{"formula": "SrB2Te4", "sg": "Cccm, #66", "xc": "DFT-r2SCAN", "density [g cm⁻³]": 5.087, "mean nearest-neighbour distance [Å]": 2.449, "lattice constant a [Å]": 6.106, "cell length b [Å]": 11.49, "lattice parameter c [Å]": 11.53, "mean distance between the tellurium site and the 2 closest atoms [Å]": 2.290}
{"formula": "Ta2VNb", "sg": "Fm-3m, #225", "xc": "DFT-r2SCAN", "density [g cm⁻³]": 12.42, "mean nearest-neighbour distance [Å]": 2.800, "lattice constant a [Å]": 6.466, "mean distance between the tantalum site and the 8 closest atoms [Å]": 2.800}
{"formula": "Cl", "sg": "P21/c, #14", "xc": "rVV10", "density [g cm⁻³]": 2.248, "mean nearest-neighbour distance [Å]": 2.068, "cell length b [Å]": 3.957, "lattice parameter c [Å]": 7.664, "lattice parameter β (conventional cell) [°]": 117.4, "mean radius of the first coordination shell around the chlorine site [Å]": 2.068, "experiment": "Cl2 (orthorhombic, Cmce): density 2.09 g/cm³"}
{"formula": "Pb3SnSe2Te2", "sg": "R3m, #160", "xc": "r²SCAN+rVV10", "density [g cm⁻³]": 7.755, "mean nearest-neighbour distance [Å]": 3.111, "lattice constant a [Å]": 4.438, "lattice parameter c [Å]": 43.44, "mean radius of the first coordination shell around the lead site [Å]": 3.153}
{"formula": "AlInPSb", "sg": "Pmm2, #25", "xc": "DFT-r2SCAN", "density [g cm⁻³]": 4.504, "mean nearest-neighbour distance [Å]": 2.568, "lattice constant a [Å]": 4.234, "cell length b [Å]": 4.266, "lattice parameter c [Å]": 12.02, "mean distance between the aluminum site and the 4 closest atoms [Å]": 2.498}
{"formula": "InB3As2SbP", "sg": "Pm, #6", "xc": "DFT-r2SCAN", "density [g cm⁻³]": 4.931, "mean nearest-neighbour distance [Å]": 2.113, "lattice constant a [Å]": 6.350, "cell length b [Å]": 3.485, "lattice parameter c [Å]": 7.209, "lattice parameter β (conventional cell) [°]": 108.2}
{"formula": "AgIBr6", "sg": "Fm-3m, #225", "xc": "DFT-r2SCAN", "density [g cm⁻³]": 3.706, "mean nearest-neighbour distance [Å]": 2.712, "lattice constant a [Å]": 10.86, "mean radius of the first coordination shell around the bromine site [Å]": 2.711}
{"formula": "CdLi2SiSe2Te2", "sg": "C2, #5", "xc": "DFT-r2SCAN", "density [g cm⁻³]": 4.359, "mean nearest-neighbour distance [Å]": 2.459, "lattice constant a [Å]": 13.33, "cell length b [Å]": 6.003, "lattice parameter c [Å]": 5.956, "lattice parameter β (conventional cell) [°]": 114.9}
{"formula": "Na2Ba2BiSb", "sg": "P-4m2", "xc": "DFT-HSE06", "density [g cm⁻³]": 4.272, "mean nearest-neighbour distance [Å]": 3.446, "lattice constant a [Å]": 5.636, "lattice parameter c [Å]": 15.94, "mean distance between the sodium site and the 4 closest atoms [Å]": 3.451}
{"formula": "AlB4P4Sb", "sg": "I-4, #82", "xc": "DFT-r2SCAN", "density [g cm⁻³]": 3.650, "mean nearest-neighbour distance [Å]": 2.052, "lattice constant a [Å]": 7.664, "lattice parameter c [Å]": 4.893, "mean distance between the aluminum site and the 4 closest atoms [Å]": 2.319}
{"formula": "Cd3HgTe4", "sg": "Pmm2, #25", "xc": "DFT-HSE06", "density [g cm⁻³]": 6.157, "mean nearest-neighbour distance [Å]": 2.841, "lattice constant a [Å]": 4.643, "cell length b [Å]": 9.280, "lattice parameter c [Å]": 6.562, "mean Cd–neighbor distance (4 nearest neighbors) [Å]": 2.842}
{"formula": "PbCd4Te5", "sg": "R3m, #160", "xc": "DFT-HSE06", "density [g cm⁻³]": 5.723, "mean nearest-neighbour distance [Å]": 2.869, "lattice constant a [Å]": 4.660, "lattice parameter c [Å]": 59.93, "mean distance between the lead site and the 4 closest atoms [Å]": 3.146}
{"formula": "CdZnSe2", "sg": "Cm, #8", "xc": "DFT-r2SCAN", "density [g cm⁻³]": 5.428, "mean nearest-neighbour distance [Å]": 2.507, "lattice constant a [Å]": 15.39, "cell length b [Å]": 4.151, "lattice parameter c [Å]": 7.249, "lattice parameter β (conventional cell) [°]": 117.5}
{"formula": "Al2CuNiZn2Ti2", "sg": "P-4m2, #115", "xc": "DFT-r2SCAN", "density [g cm⁻³]": 6.082, "mean nearest-neighbour distance [Å]": 2.607, "lattice constant a [Å]": 4.273, "lattice parameter c [Å]": 6.020, "mean distance between the zinc site and the 8 closest atoms [Å]": 2.614}
{"formula": "BiCaO2I", "sg": "I4mm, #107", "xc": "DFT-HSE06", "density [g cm⁻³]": 6.274, "mean nearest-neighbour distance [Å]": 2.498, "lattice constant a [Å]": 3.988, "lattice parameter c [Å]": 13.58, "mean distance between the calcium site and the 4 closest atoms [Å]": 2.310}
{"formula": "Zn2CdMg2Te5", "sg": "R3m, #160", "xc": "DFT-HSE06", "density [g cm⁻³]": 4.804, "mean nearest-neighbour distance [Å]": 2.729, "lattice constant a [Å]": 4.487, "lattice parameter c [Å]": 55.31, "mean distance between the tellurium site and the 4 closest atoms [Å]": 2.755}
{"formula": "LuCuSe2", "sg": "R-3m", "xc": "DFT-HSE06", "density [g cm⁻³]": 5.870, "mean nearest-neighbour distance [Å]": 2.404, "lattice constant a [Å]": 4.159, "lattice parameter c [Å]": 22.46, "mean distance between the lutetium site and the 6 closest atoms [Å]": 2.820, "experiment": "LuCuSe2 (trigonal, P-3): density 7.35 g/cm³ (X-ray)"}
{"formula": "TlMgScI2Br4", "sg": "C2", "xc": "DFT-r2SCAN", "density [g cm⁻³]": 4.384, "mean nearest-neighbour distance [Å]": 2.784, "lattice constant a [Å]": 7.206, "cell length b [Å]": 12.04, "lattice parameter c [Å]": 7.412, "lattice parameter β (conventional cell) [°]": 93.84}
{"formula": "Ba4Li3AgSb4", "sg": "Imm2", "xc": "DFT-r2SCAN", "density [g cm⁻³]": 5.038, "mean nearest-neighbour distance [Å]": 3.090, "lattice constant a [Å]": 4.901, "cell length b [Å]": 18.46, "lattice parameter c [Å]": 8.488, "mean distance between the antimony site and the 3 closest atoms [Å]": 2.830}
{"formula": "Zn2Be2S3Se", "sg": "Pm, #6", "xc": "DFT-r2SCAN", "density [g cm⁻³]": 3.816, "mean nearest-neighbour distance [Å]": 2.191, "lattice constant a [Å]": 5.994, "cell length b [Å]": 3.651, "lattice parameter c [Å]": 6.441, "lattice parameter β (conventional cell) [°]": 90.28}
{"formula": "SnTi2AsTe2", "sg": "P-4m2, #115", "xc": "r²SCAN+D3(BJ)", "density [g cm⁻³]": 7.240, "mean nearest-neighbour distance [Å]": 2.855, "lattice constant a [Å]": 3.920, "lattice parameter c [Å]": 8.128, "mean distance between the tin site and the 8 closest atoms [Å]": 2.812}
{"formula": "V2BiYO8", "sg": "I-4m2, #119", "xc": "DFT-r2SCAN", "density [g cm⁻³]": 5.271, "mean nearest-neighbour distance [Å]": 1.820, "lattice constant a [Å]": 7.223, "lattice parameter c [Å]": 6.374, "mean Bi–neighbor distance (8 nearest neighbors) [Å]": 2.432, "mean Y–neighbor distance (8 nearest neighbors) [Å]": 2.386}
{"formula": "W3Zn2CdIn6", "sg": "Fmmm", "xc": "DFT-r2SCAN", "density [g cm⁻³]": 11.16, "mean nearest-neighbour distance [Å]": 2.835, "lattice constant a [Å]": 5.745, "cell length b [Å]": 8.938, "lattice parameter c [Å]": 17.20, "mean distance between the indium site and the 12 closest atoms [Å]": 2.969}
{"formula": "Zn5Y", "sg": "F-43m, #216", "xc": "DFT-r2SCAN", "density [g cm⁻³]": 6.790, "mean nearest-neighbour distance [Å]": 2.764, "lattice constant a [Å]": 7.409, "mean radius of the first coordination shell around the zinc site [Å]": 2.814}